Computed values

hexagonal GaScGe (P6₃/mmc, #194) by r2SCAN -> formation energy -0.42 eV/atom
monoclinic LuLaK₂S₄ (C2/m, #12) by MACE-MPA-0 (machine-learned potential) -> lowest optical phonon at the zone centre (negative if imaginary) 75.53 cm⁻¹
cubic Ag₂ScAu (Fm3̄m, #225) by PBEsol -> density of states within about 0.2 eV of the Fermi level 0.630 states/eV per atom, mean Fermi velocity 5.527 10⁵ m/s
cubic Ge₃C₅ (P4̄3m, #215) by HSE06 -> computed band gap 2.06 eV
SnSSe, nanosheet by PBEsol -> mean distance to the nearest neighbour 2.614 Å, height between the outermost atoms 3.221 Å, lattice constant a 3.727 Å, lattice constant b 6.443 Å, mean distance from the Sn site to its 6 nearest neighbours 2.640 Å
orthorhombic TaZr₂TiSi₄ (Pmm2, #25) by revPBE (remark: doubtful: it includes the strain energy of another functional's geometry) -> formation energy -0.45 eV/atom
monoclinic ScLuLa₂O₆ (Pm, #6), lattice parameters set to La₂LuYO₆ values by HSE03 -> computed band gap 5.10 eV
pyrite-type HAlO₂, uniaxial strain ε = +2.4% along [001] by LDA -> hole mass (harmonic mean over directions) 1.076 m_e